Calculated properties

## TiTaRe2 in Fm-3m, (110) surface
r²SCAN results
work function Φ: 4.69 eV

## YPd2Ga (201) in Pnma
r²SCAN results
work function Φ: 3.75 eV

## Ga4Se3S in P63mc
HSE06+D3 results
calculated energy band gap: 1.77 eV

## ScPtIn in P-62m
r2SCAN+rVV10 results
B_0: 126 GPa

## NaDySe2 in R-3m, As on Se's site
the study of a defect in HSE06 (on r2SCAN+rVV10's structures) results
remark: 4f levels left out
donor level below the CBM (HSE06): 2.22 eV
E_A − E_VBM of the defect (HSE06): 0.88 eV
depth of the deepest CTL from the closest band edge (HSE06 hybrid functional): 0.88 eV

## YSBr in Pmmn
DD-r2SCANH with spin-orbit coupling results
calculated energy band gap: 4.66 eV

## LaBi3Fe4O12 in Pm
r2SCAN+U results
maximum local magnetic moment: 3.94 Bohr magnetons
magnetization: 0.00 T
energy by which FM order is favored over the best competing order: -207 meV per magnetic atom

## Zr3Ag4Zn2 in Cccm
r²SCAN results
net magnetic moment μ: 0.00 Bohr magnetons per atom

## Mn3GaN in Pm-3m
r²SCAN results
net magnetic moment μ: 0.69 Bohr magnetons per atom

## Hf36MoSn18P17 in P-3m1
r²SCAN results
B_0: 119 GPa

## Ti4MoC5 in I4/m
r²SCAN results
shear modulus G: 212 GPa
Young's modulus E: 509 GPa

## NbSeBr3 in P2/c
r2SCAN+rVV10 results
shear modulus G: 6 GPa
Young's modulus E: 17 GPa

## RbAl2Ge2 in P-3m1
r²SCAN results
enthalpy of formation: -0.14 eV atom⁻¹

## Hf2Ta2C3Cl in R3m, spin-unpolarized
r²SCAN results
volume: 15.2 Å³/atom

## PbMg3V16O36 in I4
r2SCAN+U results
maximum local magnetic moment: 0.71 Bohr magnetons
magnetization: 0.00 T
energy by which FM order is favored over the best competing order: -4 meV per magnetic atom

## anti-B-sesquioxide-type Mg3N2 in C2/m
r²SCAN results
density ρ: 2.91 g cm⁻³
crystal binding energy relative to isolated atoms: 3.77 eV atom⁻¹
observed: Mg3N2 (Ia-3): density 2.712 g/cm³ (298 K), cohesive energy 439.58 kcal/mol (0 K)